Crystal  Space group  Method  me* [m_0]
Pb2Na2S3  C2/m, No. 12  HSE12s  0.48
Cu2MgSiS2Se2  Fmm2, No. 42  PBEsol+D3(BJ)  0.20
ordered Ba0.875Sr0.125S  P-6m2, No. 187  LDA  0.53
CuC4NH3I  P-1, No. 2  rev-vdW-DF2  1.95
MgZn3Ge2Si2O12  P1  vdW-DF-C09  0.37
TeSeO4  C2221, No. 20  r2SCAN  1.65
phosphonium bromide  P4/nmm, No. 129  PBEsol+D3(BJ)  0.45
ordered K0.5Na0.5C  Pnma, No. 62  r2SCAN  1.35